## O interstitial near the amorphous HfO2/amorphous InGaZn4O7 interface, in amorphous HfO2, 2.4 Å away from interface 1, relaxed coordination 3 × Hf + 1 × O in charge state +2 and 4 × Hf in charge state -2
TASK results
remark: one site in one model; includes a wider rearrangement of the stack; the defect moves or rebonds away from this site; not converged with the cell's size; its depth differs with its charge; the same calculation in HSE06 missed its lab check
U_eff = E(q+1) + E(q−1) − 2E(q) at q = 0: 2.70 eV

## a Si vacancy near the interface of SiO2 on Si(111), 4.7 Å into the Si from interface 2, at a site bonded to 4 Si
HISS results
remark: one site in one model; a nearby site is lower; a lower state of another sort isn't counted; includes a wider rearrangement of the stack; its rebonding leaves an atom further out short of a bond; not converged with the cell's size; the same calculation in HSE06 missed its lab check
U_eff = E(q+1) + E(q−1) − 2E(q) at q = +1: 0.39 eV

## C on Si's site near the interface of nitrided SiO2 on the polar faces of 4H-SiC, 1.1 Å into the 4H-SiC from interface 2, the C face, (000-1), of 4H-SiC against nitrided SiO2, at a site bonded to 2 C + 2 N
TASK results
remark: one site in one model; includes a wider rearrangement of the stack; the same calculation in HSE06 missed its lab check
U_eff = E(q+1) + E(q−1) − 2E(q) at q = -1: 0.80 eV

## N vacancy near the interface of SiO2 on the polar faces of GaN, 1.3 Å into GaN from interface 1, Ga-face GaN (0001) / SiO2, 4-fold Ga coordination
HISS results
remark: one site in one model; the defect moves or rebonds away from this site; includes a wider rearrangement of the stack; a lower state of another sort isn't counted; not converged with the cell's size; the same calculation in HSE06 missed its lab check
U_eff = E(q+1) + E(q−1) − 2E(q) at q = +2: -0.29 eV

## O interstitial near the amorphous HfO2/amorphous InGaZnO4 interface, interface 2, 6.9 Å into a-InGaZnO4, bonds to 1 In + 1 O + 1 Zn (q = 0) and to 1 Ga + 3 Zn (q = -2)
HISS results
remark: one site in one model; includes a wider rearrangement of the stack; the defect moves or rebonds away from this site; not converged with the cell's size; its depth differs with its charge; the same calculation in HSE06 missed its lab check
U_eff = E(q+1) + E(q−1) − 2E(q) at q = -1: -1.48 eV

## In substituting for Hf near the a-HfO2/a-InGa3Zn2O8 interface, 6-coordinated site (all O) in amorphous HfO2, 2.2 Å away from interface 2
HISS results
remark: one site in one model; involves a charge at which the stack's own anions bond to each other; the same calculation in HSE06 missed its lab check
U_eff = E(q+1) + E(q−1) − 2E(q) at q = 0: -0.52 eV

## a Ga vacancy near the interface of Si3N4 on the polar faces of Al0.25Ga0.75N, 3.9 Å into the Al0.25Ga0.75N from interface 2, the N face, (000-1), of Al0.25Ga0.75N against Si3N4, at a site bonded to 4 N
DFT-HSE06 results
remark: one site in one model; a nearby site is lower; a lower state of another sort isn't counted; the defect moves or rebonds away from this site; this method missed its lab check
U_eff = E(q+1) + E(q−1) − 2E(q) at q = -1: 0.20 eV

## oxygen vacancy near the a-La2O3/a-SiO2 interface, 4-coordinated site (all La) in amorphous La2O3, 3.1 Å away from interface 1
HISS results
remark: one site in one model; a lower structure may be missing; the same calculation in HSE06 missed its lab check
U_eff = E(q+1) + E(q−1) − 2E(q) at q = +1: 0.36 eV

## nitrogen vacancy near the Si2N2O/Si(001) interface, 3-coordinated site (all Si) in amorphous Si2N2O, 2.4 Å away from interface 1
HISS results
remark: one site in one model; the defect moves or rebonds away from this site; the same calculation in HSE06 missed its lab check
U_eff = E(q+1) + E(q−1) − 2E(q) at q = 0: -0.83 eV

## O interstitial near the amorphous HfO2/amorphous In2O3 interface, in amorphous In2O3, 5.0 Å away from interface 2, relaxed coordination 2 × In + 1 × O in charge state +2 and 3 × In in charge state -2
DFT-r2SCAN results
remark: one site in one model; includes a wider rearrangement of the stack; the defect moves or rebonds away from this site; not converged with the cell's size; its depth differs with its charge; the same calculation in HSE06 missed its lab check
U_eff = E(q+1) + E(q−1) − 2E(q) at q = +1: -0.77 eV
U_eff = E(q+1) + E(q−1) − 2E(q) at q = 0: 1.04 eV

## silicon vacancy close to the Si(001)/HfO2 interface, at a depth of 1.7 Å in the Si from interface 1, between its upper (001) surface and HfO2, site bound to 4 Si
HISS results
remark: one site in one model; the defect moves or rebonds away from this site; includes a wider rearrangement of the stack; the carrier is trapped on other atoms nearby; not converged with the cell's size; the same calculation in HSE06 missed its lab check
U_eff = E(q+1) + E(q−1) − 2E(q) at q = -1: -0.25 eV

## molybdenum vacancy close to the a-HfO2/ML-MoS2 interface, 3.1 Å into the 2D MoS2 monolayer from interface 2, 6 S nearest neighbours
TASK results
remark: one site in one model; the carrier is trapped on other atoms nearby; not converged with the cell's size; the same calculation in HSE06 missed its lab check
U_eff = E(q+1) + E(q−1) − 2E(q) at q = 0: 0.30 eV
U_eff = E(q+1) + E(q−1) − 2E(q) at q = -1: 0.57 eV
U_eff = E(q+1) + E(q−1) − 2E(q) at q = -2: 0.75 eV

## interstitial H near the HfO2/GaN(0001) interface, Ga-face (0001) GaN/amorphous HfO2 interface 1, 1.0 Å on the a-HfO2 side, bonded to 1 O in charge state +1, to 2 Hf in charge state -1
DFT-HSE06 results
remark: one site in one model; the H stays a proton, with its electrons on the stack's own atoms; not converged with the cell's size; this method missed its lab check
U_eff = E(q+1) + E(q−1) − 2E(q) at q = 0: -2.40 eV

## Al substituting for Zr near the a-ZrO2/a-Al2O3 interface, 6-coordinated site (all O) in amorphous ZrO2, 4.7 Å away from interface 1
DFT-HSE06 results
remark: one site in one model; involves a charge at which the stack's own anions bond to each other; not converged with the cell's size; this method missed its lab check
U_eff = E(q+1) + E(q−1) − 2E(q) at q = 0: -0.61 eV

## interstitial H near the Si3N4/Si(111) interface, bonded to 2 Si (charge +1) or 1 Si (charge -1), 5.8 Å into Si from interface 1
DFT-HSE06 results
remark: one site in one model; this method missed its lab check
U_eff = E(q+1) + E(q−1) − 2E(q) at q = 0: -0.14 eV

## interstitial H near the interface of HfO2 on Ga-terminated GaAs(001), 0.1 Å into the GaAs from interface 2, the lower cation-terminated (001) face of GaAs against HfO2, bonded to 1 O at charge +1, bonded to 1 Ga + 1 Hf at charge -1
TASK results
remark: one site in one model; the H stays a proton, with its electrons on the stack's own atoms; the same calculation in HSE06 missed its lab check
U_eff = E(q+1) + E(q−1) − 2E(q) at q = 0: -0.47 eV

## V_P near the interface of an Al2O3 layer on the In-terminated InP(001) surface, interface 1 (Al2O3 on the upper cation-terminated (001) face of InP), 2.0 Å into InP, bonded to 4 In
DFT-r2SCAN results
remark: one site in one model; includes a wider rearrangement of the stack; a charge may be bound only by the small cell; the same calculation in HSE06 missed its lab check
U_eff = E(q+1) + E(q−1) − 2E(q) at q = +1: 1.77 eV

## oxygen vacancy near the a-La2O3/a-HfO2 interface, 4-coordinated site (all La) in amorphous La2O3, 5.7 Å away from interface 1
DFT-HSE06 results
remark: one site in one model; a lower electronic state wasn't relaxed; includes a wider rearrangement of the stack; not converged with the cell's size; this method missed its lab check
U_eff = E(q+1) + E(q−1) − 2E(q) at q = -1: 0.28 eV

## near-interface Si vacancy, SiO2 on relaxed (001) Si0.75Ge0.25, depth in Si0.75Ge0.25 = 7.9 Å relative to interface 1, first-shell neighbours 1×Ge, 3×Si
DFT-r2SCAN results
remark: one site in one model; the defect moves or rebonds away from this site; the same calculation in HSE06 missed its lab check
U_eff = E(q+1) + E(q−1) − 2E(q) at q = 0: 0.38 eV
U_eff = E(q+1) + E(q−1) − 2E(q) at q = -1: 0.28 eV

## germanium vacancy close to the Ge(001)/GeO2 interface, 3.5 Å deep on the Ge side of interface 1, 4 Ge bonds at the site
TASK results
remark: one site in one model; a nearby site is lower; a lower state of another sort isn't counted; not converged with the cell's size; the same calculation in HSE06 missed its lab check
U_eff = E(q+1) + E(q−1) − 2E(q) at q = 0: 0.16 eV
U_eff = E(q+1) + E(q−1) − 2E(q) at q = -1: 0.53 eV
U_eff = E(q+1) + E(q−1) − 2E(q) at q = -2: 0.48 eV

## N substituting for O near the a-Al2O3/a-InGaZn4O7 interface, z = 0.0 Å into a-Al2O3 (z = 0 at interface 1), bonding neighbors: 2 Al, 2 Zn
DFT-HSE06 results
remark: one site in one model; not converged with the cell's size; this method missed its lab check
U_eff = E(q+1) + E(q−1) − 2E(q) at q = 0: -0.43 eV

## interstitial H near the interface of SiO2 on relaxed Si0.25Ge0.75(001), 5.7 Å into the amorphous SiO2 from interface 2, bonded to 1 O at charge +1, bonded to 1 Si at charge -1
HISS results
remark: one site in one model; its depth differs with its charge; the same calculation in HSE06 missed its lab check
U_eff = E(q+1) + E(q−1) − 2E(q) at q = 0: -1.14 eV

## extra carbon atom in an interstitial position near the Al2O3/SiC(0001) boundary (4H polytype), interface 2, 4H-SiC(000-1) (C face) against a-Al2O3, site 0.5 Å into the Al2O3, nearest neighbours 1 C + 3 Si for charge +2 and 2 Al + 1 C + 1 Si for charge -4
DFT-r2SCAN results
remark: one site in one model; includes a wider rearrangement of the stack; involves a charge that breaks a bond of the interface's own; not converged with the cell's size; the same calculation in HSE06 missed its lab check
U_eff = E(q+1) + E(q−1) − 2E(q) at q = -1: -0.95 eV
U_eff = E(q+1) + E(q−1) − 2E(q) at q = -2: 1.84 eV

## H interstitial near the amorphous Al2O3/amorphous SiO2 interface, 3.0 Å inside a-Al2O3 from interface 1, coordinated by 1 O (q = +1) or 2 Al (q = -1)
DFT-r2SCAN results
remark: one site in one model; includes a wider rearrangement of the stack; the H stays a proton, with its electrons on the stack's own atoms; its depth differs with its charge; the same calculation in HSE06 missed its lab check
U_eff = E(q+1) + E(q−1) − 2E(q) at q = 0: -2.20 eV